First-principles data

compound & symmetry & method & result \\
\hline
As1 Ca1 H1 O5 Zn1 & P2$_{1}$2$_{1}$2$_{1}$ & r2SCAN & calculated E$_{g}$ 3.50 eV \\
Au1 Ba2 Cd5 & Cmcm & r2SCAN, with independent particles & Im(ñ) of the film at 248 nm 1.79; index of refraction of the film at 248 nm 1.05 \\
NaBaSbSe3 & P21/c & r2SCANh & net spin moment 0.00 μB/atom \\
K2 O3 Te1 & P$\bar{3}$ & r2SCANh & net spin moment 0.00 μB/atom \\